DFT results

With r²SCAN, we obtain for cubic Hf4Ir4Co4Zn3In (P-43m, #215) (remark: doubtful: it includes the strain energy of another functional's geometry) an energy relative to the composition-weighted average of HfIrCoIn and HfIrCoZn in their F-43m forms of 1.120 meV atom⁻¹.